Calculated properties

| Crystal | Case | Functional | Remark | Result |
|---|---|---|---|---|
| the first transition state in the aqueous cleavage of the Si-O bond of SiF3-OAl(OH)3⁻ (a cluster model of a silicate of Al) by HF2⁻ | 3 further explicit waters, etchant at 1 mol/L, associative path; at this point: Si-F forms | B3LYP-D4/C-PCM | continuum solvation is poor at so high a charge | distance between the central Si and the leaving O 1.570 Å; absolute value of the imaginary frequency 87 cm-1; d(Si–F) of the forming bond 2.477 Å; entering group–reaction centre–leaving group angle 83 ° |
| product complex of the gas-phase ligand exchange Rh(hfac)(CO)2 + SiH(CH3)3 → RhH(CO)2 + Si(CH3)3(OC(CF3)(CHC(CF3)(O))) | singlet; hfac: hexafluoroacetylacetonate | ωB97X-D3(BJ) | - | Si–O distance (bond formed in the reaction) 1.72 Å; bond order (Mayer) of the Si–O bond formed on going from reactants to products 0.84 |
| complex of Hf(CH3O)3Cl with SiH2ClOCH3 formed when Hf(CH3O)4 and SiH2Cl2 exchange ligands in the gas phase | spin singlet | ωB97X-D3(BJ) | - | Si–O distance (bond formed in the reaction) 1.72 Å; bond order (Mayer) of the Si–O bond formed on going from reactants to products 0.82 |
| the intermediate in the aqueous cleavage of the Si-O bond of Si(CH2CH2CF3)(CH3)2-OSiH3 (a cluster model of a silylated oxide or low-k film) by acid hydrolysis with H3O⁺ | 3 further explicit waters, etchant at 1 mol/L, associative path; at this point: adduct | B3LYP-D4/C-PCM | - | distance between the central Si and the leaving O 2.017 Å |
| intermediate of water-mediated Si-O bond cleavage in Si(OH)2F-OSi(OH)3 (SiO2 cluster model) in aqueous solution | no further explicit waters, etchant at 1 mol/L, associative path; at this point: adduct | B3LYP-D4/C-PCM | - | distance between the central Si and the leaving O 1.645 Å |
| the second transition state in the aqueous cleavage of the Si-O bond of Si(OSiH3)3-OH (a cluster model of SiO2) by water (helped by H2SO4) | 3 further explicit waters, etchant at 1 mol/L, its parts already together, associative path; at this point: Si-O breaks and H transfer | B3LYP-D4/C-PCM | - | distance between the central Si and the leaving O 2.273 Å; absolute value of the imaginary frequency 130 cm-1 |
| protonolysis reaction SiH2I2(g) + CH3CH(CH3)OH(g) → SiHI2OCH(CH3)2(g) + H2(g) | - | ωB97X-D3(BJ) | - | distance between the newly bonded Si and O atoms in the first product 1.62 Å; Mayer bond order of the new Si-O bond in the first product 1.28; charge on Si in the first product from Hirshfeld population analysis 0.32 e; second-product H–H separation for the newly formed bond 0.76 Å; second-product Mayer bond order for the new H-H bond 1.00 |
| second transition state in the aqueous cleavage of the Si-O bond of Si(OH)3-OC(O)CH3 (a cluster model of deposited SiO2) by water (helped by H3PO4) | 3 further explicit waters, etchant at 1 mol/L, associative path; at this point: H transfer | B3LYP-D4/C-PCM | - | distance between the central Si and the leaving O 1.876 Å; absolute value of the imaginary frequency 589 cm-1 |